Formula, Space group, Method, Result
rhombohedral O10 Pu1 U4, R3̄m, r2SCAN+U, mean Bader basin volume (U) 15.9 Å³; mean Bader basin volume (Pu) 16.1 Å³; mean Bader basin volume (O) 12.4 Å³
trigonal Mn1 O5 Zn4, P3m1, r2SCAN+U, mean Bader basin volume (Zn) 10.6 Å³; mean Bader basin volume (Mn) 11.6 Å³; mean Bader basin volume (O) 13.4 Å³
rhombohedral Cl6 Fr1 Pa1, R3̄m, r2SCAN+rVV10, mean Bader basin volume (Fr) 46.7 Å³; mean Bader basin volume (Pa) 17.4 Å³; mean Bader basin volume (Cl) 34.0 Å³
tetragonal Ba1 Sr11, P4/mmm, r2SCAN, mean Bader basin volume (Ba) 51.9 Å³; mean Bader basin volume (Sr) 58.8 Å³
rhombohedral Ag3 As2 Fr1 Rb2, R3̄m, r2SCAN+rVV10, mean Bader basin volume (Fr) 41.7 Å³; mean Bader basin volume (Rb) 27.1 Å³; mean Bader basin volume (Ag) 25.7 Å³; mean Bader basin volume (As) 34.3 Å³
monoclinic S4 Si1 Sn2, P2₁/c, r2SCAN+rVV10, mean Bader basin volume (Sn) 24.4 Å³; mean Bader basin volume (Si) 5.6 Å³; mean Bader basin volume (S) 29.1 Å³
Ba3Ga2Si3, Cmcm, r2SCAN, mean Bader basin volume (Ba) 29.1 Å³; mean Bader basin volume (Ga) 24.1 Å³; mean Bader basin volume (Si) 29.0 Å³
monoclinic Ba3 In3 Zn1, C2/m, r2SCAN, mean Bader basin volume (Ba) 33.1 Å³; mean Bader basin volume (Zn) 25.9 Å³; mean Bader basin volume (In) 42.5 Å³
GeVO2, C2/m, r2SCAN+U, mean Bader basin volume (Ge) 17.3 Å³; mean Bader basin volume (V) 7.7 Å³; mean Bader basin volume (O) 11.7 Å³
triclinic Co(CH₄N₂S)₂(SCN)₂, P1̄, r2SCAN+rVV10, mean Bader basin volume (Co) 10.4 Å³; mean Bader basin volume (C) 8.4 Å³; mean Bader basin volume (N) 15.7 Å³; mean Bader basin volume (H) 3.0 Å³; mean Bader basin volume (S) 26.9 Å³
Zr2Ni3Si5, Ibam, r2SCAN, mean Bader basin volume (Zr) 13.8 Å³; mean Bader basin volume (Ni) 13.8 Å³; mean Bader basin volume (Si) 13.8 Å³
monoclinic Ba2 O7 V2, C2/m, r2SCAN, mean Bader basin volume (Ba) 26.5 Å³; mean Bader basin volume (V) 7.8 Å³; mean Bader basin volume (O) 18.9 Å³
orthorhombic Al3 Ni1 Sr1, Pnma, r2SCAN, mean Bader basin volume (Sr) 19.1 Å³; mean Bader basin volume (Ni) 28.0 Å³; mean Bader basin volume (Al) 16.0 Å³
monoclinic Br6 Cs2 K1 Y1, P2₁/c, r2SCAN+rVV10, mean Bader basin volume (Cs) 40.8 Å³; mean Bader basin volume (K) 20.5 Å³; mean Bader basin volume (Y) 14.6 Å³; mean Bader basin volume (Br) 44.2 Å³
Bi3OsO7, P21, r2SCAN, mean Bader basin volume (Bi) 18.0 Å³; mean Bader basin volume (Os) 11.1 Å³; mean Bader basin volume (O) 13.4 Å³
orthorhombic B2 Fe6 Ga1, Immm, r2SCAN, mean Bader basin volume (Fe) 10.7 Å³; mean Bader basin volume (Ga) 12.6 Å³; mean Bader basin volume (B) 8.3 Å³